{"compound": "monoclinic hafnia", "system": "In_Hf–Si_Hf, in the q = -1 charge state", "method": "DFT-r2SCAN", "Bader charge of one O atom 3.1 Å from the defect center [e]": -1.30, "Bader charge of one O atom 3.3 Å from the defect center [e]": -1.33, "Bader charge of one O atom 3.6 Å from the defect center [e]": -1.31, "Bader charge of one Hf atom 3.7 Å from the defect center [e]": 2.63, "Bader charge of one O atom 3.8 Å from the defect center [e]": -1.34, "Bader charge of one O atom 3.9 Å from the defect center [e]": -1.29}